Calculated properties

According to r2SCAN+rVV10, palladium at the aluminum position (Pd_Al) in Al₄Sb₃As (space group P4̄3m) (ordered alloy) has a Q_Bader(Pd), q = +1 of -0.30 e, a Q_Bader(Pd), q = 0 of -0.30 e and a Q_Bader(Pd), q = -2 of -0.38 e.

At the DFT (r2SCAN) level, an O atom (bonded to 1 In and 2 Ga; 2.80 Å from the defect) at an O vacancy (charge +2; the missing O was bonded to 3 In and 1 Ga; nearest metals In at 2.3 Å, Ga at 2.4 Å, In at 2.5 Å, In at 3.2 Å and Ga at 3.5 Å) in a-InGaO (In:Ga = 2:1) (remark: not checked against measurements; a learned potential made the glass; without the cell's charged background, about 0.2 eV higher per unit of positive charge; with the core hole its sign may differ) shows an O 1s XPS binding energy shift (initial-state approximation) referenced to the mean of all O sites in the defect-free film of -0.03 eV and an initial-state contribution to the O 1s binding energy shift, referenced to the same atom with no defect present of 0.24 eV.

At the DFT-PBEsol level, the band of the O-H stretch of hydrogen-bonded OH bonded to Hf and Si (one mode per cell) at the reacting site after the step O-H* + (O)2Hf(NEtMe)2* → (O)3Hf(NEtMe)* + HNEtMe (earlier: Hf(NEtMe)4 binds at O-H and loses NEtMe as HNEtMe, then the grafted group loses NEtMe as HNEtMe to another O-H) on amorphous SiO₂ surface carrying 4.1 × 10¹⁴ OH/cm² (slab model with a cell area of 1.5 nm²) (remark: one small patch, and a learned potential made the glass; the product may have lower forms) shows a mean bond distance of the stretching bonds of 0.994 angstrom.

At the r2SCAN ΔSCF on r2SCAN+rVV10 geometries level, an O atom (bonded to O, and to 2 Ga of the surface) of intact adsorbed O3 on GaAs(110) (clean surface) (adsorption density 0.74 nm⁻²) (remark: its lab check passed, but had no case like this; at best metastable, as a reacted form is lower; a bond of the surface opens; less sure, as electrons probably drifted into a level that the hole pulls down) shows an O 1s BE (vs. E_vac of the adsorbate-free surface, one-point calibration to experiment) of 536.65 eV.

According to ωB97M-V//ωB97X-D3(BJ), the gas-phase dissociative electron attachment e⁻ + ZrCl3(dmae) → ZrCl3⁻ + dmae (dmae: 2-dimethylaminoethoxo) (remark: not checked against measurements; a ground state's spin is unsure) has a thermochemical threshold at 0 K of 4.18 eV.

According to DFT (r2SCAN), an O atom (bonded to 2 Ga and 1 Zn; 3.15 Å from the defect) at interstitial H (charge -1; as H on metal; nearest metals Zn at 1.7 Å, Zn at 1.8 Å, Ga at 3.0 Å, Ga at 3.1 Å and Ga at 3.1 Å) in a-GaZnO (Ga:Zn = 1:1) (remark: such values missed their lab check; a learned potential made the glass; usually not the lowest form at this charge) has a C_Q (e²qQ/h) of ¹⁷O of 4.83 MHz and an asymmetry parameter of the nuclear quadrupole interaction of 0.77.

According to DFT (r2SCAN), an O atom (bonded to 2 In, 1 Ga and 1 Zn at 1.84 to 2.22 Å) in amorphous 5:1:6 indium-gallium-zinc oxide (defect-free quenched configuration #6) (remark: such values missed their lab check; a learned potential made the glass) has a C_Q (e²qQ/h) of ¹⁷O of -3.22 MHz and an asymmetry parameter of the nuclear quadrupole interaction of 0.25.

At the LAK with a full core hole on r2SCAN geometries level, an O atom (neighbours Zn at 1.89 Å (which has 5 O), Zn at 1.94 Å (4 O), Zn at 1.99 Å (5 O), Zn at 2.10 Å (5 O)) in amorphous InGaZnO4 (cooled at 3 K/ps) (defect-free, quenched sample 5, 1 eV broadening, energy scale calibrated to ZnO's measured peak) (remark: such values missed their lab check; a learned potential made the glass) shows an O K-edge absorption onset at a cross section of 0.25 Mb of 532.19 eV, an O K-edge XAS intensity-weighted average energy (IWAE, 528–548 eV) of 538.75 eV, a X-ray absorption peak energy Ep (O K edge, 1st of 2 peaks) of 534.8 eV and a hν at the 2nd of 2 O K-edge absorption maxima of 541.1 eV.

At the binary-encounter-Bethe (BEB) theory on G0W0 levels//ωB97X-D3(BJ) level, gaseous PMe2(OtBu) (name: (tert-butoxy)dimethylphosphine) (remark: not checked against measurements) shows an electron-impact TICS at 70 eV of 23.7 Å², an electron-impact TICS at 100 eV of 22.9 Å², an electron-impact TICS at 200 eV of 18.0 Å², an electron-impact TICS at 500 eV of 10.5 Å² and an electron-impact TICS at 1000 eV of 6.33 Å².

According to DFT (r2SCAN), B on Si's site next to B on Si's site in Si2N2O (space group Cmc21) (in its lowest form at each charge) (remark: not checked against measurements) has a relaxation volume of the defect with charge -1, electron chemical potential at the VBM of -16.2 Å^3 and a relaxation volume in charge state -1 with the Fermi level at the conduction band minimum of -26.8 Å^3.

At the hybrid DFT (HSE06) level, the vacancy-scandium pair (V_N–Sc_Al) in 2H-aluminum nitride (charge -1, spin 1, about Cs symmetry, nucleus: Al with 4 N at 1.86 to 1.90 Å, 5.3 Å from the atom with the most spin, mean of 2 alike) (remark: the isotropic part lacks core polarization) shows an a_iso(²⁷Al) of 13.0 MHz and a b(²⁷Al) = (A∥ − A_iso)/2 of 0.89 MHz.

At the hybrid DFT (HSE06) level, rhenium at the aluminum position (Re_Al) in GaAlSb₂ (space group P4̄m2) (ordered alloy) (remark: spin-orbit coupling matters here, and is left out; less sure for a partly filled d or f shell) shows a trap level Et − Ev (0/+) of 0.12 eV and a trap depth Ec − Et (0/+) of 0.97 eV.

At the rev-vdW-DF2 level, an ordered monolayer of the phosphonic acid C4H11O3P (R-PO(OH)2 → RPO3H* + H*, R = butyl, H* on a surface anion) on adsorbate-free rutile-type TiO₂(110) (5.23 × 10¹⁴ molecules/cm², 2 per cell) (remark: sensitive to the slab's thickness; not every molecule is bonded to the surface; protons moved, so the layer isn't quite the equation's product) shows a total number of gauche linkages in the tails of 0 per cell, a mean number of adsorbate–substrate bonds of 1 per molecule and an average length of the bonds between the molecule's oxygen and surface titanium of 2.07 angstrom.

At the DFT-PBEsol level, the band of the Si-N stretch of NH2 bonded to Si (mixed with the motion of the slab's own bonds; the higher in wavenumber of 2 such; 2 modes per cell) at the reacting site after the step N-H* + SiMe3(NMe2) → N-SiMe3* + HNMe2 on a-Si₃N₄ with NH₂ and NH surface densities of 4.3 and 4.3 nm⁻² (slab model with a cell area of 1.2 nm²) (remark: not checked against measurements; one small patch, and a learned potential made the glass; the product may have lower forms; rough, from few k-points) shows a per-cell infrared absorption intensity summed over x and y in the surface plane of 240 km/mol.

At the r2SCAN on r2SCAN+rVV10 geometries level, HfS₂ (P-3m1) with Re replacing 2.08% of the Hf atoms, i.e. 3.1×10²⁰ Re atoms per cm³ (neutral dopants periodically arranged in the layered bulk, cell fixed to the undoped r2SCAN+rVV10 one, spin-orbit interaction omitted) (remark: not checked against measurements) shows a Ē(Re d, majority spin, VB) − E_VBM of -0.12 eV, a bottom of the majority-spin Re d level in the valence band (above the valence band edge) of -0.24 eV, a top of the majority-spin Re-d-derived valence-band states above the valence band maximum of -0.02 eV, a Re d level filling (majority spin, valence band) of 100 % and a share on Re of the majority-spin Re d level in the valence band of 41 %.

At the hybrid DFT (HSE06) level, the yttrium-fluorine pair (Y_Hf–F_O) in monoclinic hafnium dioxide (space group P2₁/c) (charge +1, spin 1/2, on the O site with 3 Hf at a mean 2.08 Å, about C1 symmetry, nucleus: F with 2 Hf at 2.11 to 2.26 Å and 1 Y at 2.23 Å, part of the defect, 2.82 Å from the atom with the most spin) (remark: in a test radical the isotropic part was over 25% off the all-electron value) shows an isotropic ¹⁹F hyperfine coupling constant of 0.79 MHz and an anisotropic ¹⁹F hyperfine constant b (A∥ = a + 2b) of 4.64 MHz.

At the harmonic transition-state theory on RPBE//rev-vdW-DF2 level, Cl loss from SiCl₄* to give SiCl₃* and Cl* on the Si-terminated (111) facet of NiSi₂ already carrying 13.0 Si adatoms per nm² (periodic surface cell of 1.15 square nanometres) (remark: the saddle is mainly another motion than the bond's breaking) shows a log10 of the reactive sticking probability at 300 °C of -13.4.

At the LAK on r2SCAN geometries level, an O atom (bonded to 3 In; 3.54 Å from the defect) at an O vacancy (charge 0; the missing O was bonded to 4 In; nearest metals In at 1.8 Å, In at 1.9 Å, In at 2.2 Å, In at 2.9 Å and In at 3.5 Å) in In₂O₃ with an amorphous structure (remark: such values missed their lab check; a learned potential made the glass; it may ionize in a larger cell) shows a C_Q (e²qQ/h) of ¹⁷O of 4.77 MHz.

At the r2SCAN + T-matrix and Boltzmann transport level, bromine at the carbon position (Br_C) in 3C-silicon carbide (defects of charge +1 at 1×10²⁰ cm⁻³, 300 K, single-mode relaxation time approximation, no scattering by free electrons or holes) (remark: this method missed its lab check on dopants that give free carriers; the defect's scattering is probably a little low; may not be converged in the phonon mesh) shows a phonon frequency f_50 at 50% of the accumulated κph of 1.9 THz and a cutoff phonon mean free path for 50% accumulation of κ_lat of 2500 nm.

At the r2SCAN+rVV10 level, polar orthorhombic (Pca21) Hf₀.₅Zr₀.₅O₂ with Sc on 6.25% of the cation sites and P on 6.25% of the cation sites (zero external stress, random alloy modelled by one Hf₁₄Zr₁₄Sc₂P₂O₆₄ SQS) shows a mean static dielectric constant at fixed strain of 24.4, a static k value along the long a-axis at fixed strain of 22.7, a clamped static relative permittivity along b of 24.3 and an ε33^S (static, polar axis c) of 26.0.

According to HSE06 on r2SCAN geometries, heavily lead-doped In₂O₃ (Ia-3) with 6.25% indium-site substitution (1.9×10²¹ cm⁻³) (r2SCAN cell dimensions of the dopant-free crystal, periodic neutral dopants on 6-coordinate sites with O ligands, local point group 2, spin-orbit effects excluded) (remark: not checked against measurements; another form is close in energy, and other methods may prefer it; its carriers are neither clearly free nor bound; the conduction band edge is ill-defined) has a change in energy on doping of the lowest component of the split majority-spin conduction band edge of -0.899 eV, a spectral weight of the lowest majority-spin level of the split conduction band minimum of 74 %, an energy change from undoped to doped crystal for the second-lowest majority-spin sublevel of the conduction band minimum of 1.427 eV and a percentage spectral weight of the second-lowest split CBM level, majority-spin channel of 24 %.

According to r2SCAN+rVV10, the etch step *Zr + *OH + HF(g) + NH3(g) → *Zr-F + H2O(g) + NH3(g) (HF turning OH into H2O, with NH3 as the proton's relay) on hydroxylated monoclinic ZrO2(001), with 7.5 bridging OH per nm² (1.07 nm² cell) (remark: not checked against measurements; a better way to the gas may need less; a higher saddle may lie on the way; a lower path may exist; the saddle covers only a later part of the step) has an overall energy barrier (largest increase from any state to a subsequent one, including desorption) of 2.34 eV.

According to PBEsol on r2SCAN geometries, an iridium interstitial defect (Irᵢ) in hafnium monocarbide (space group Fm3̄m) (remark: not checked against measurements; it pushes an atom of C off its site) has an Ir defect formation energy (reference: elemental bulk Ir) of 8.02 eV.

According to DFT (r2SCAN), the 10 O atoms (those within 4 Å of the defect) at an O vacancy (charge +2; the missing O was bonded to 3 In; nearest metals In at 2.0 Å, In at 2.0 Å, In at 2.2 Å, In at 3.4 Å and In at 3.4 Å) in amorphous In-Zn oxide (In:Zn = 2:1) (remark: not checked against measurements; a learned potential made the glass; without the cell's charged background, about 0.2 eV higher per unit of positive charge) has an average defect-induced change in the initial-state O 1s binding energy of the same atoms of 0.01 eV.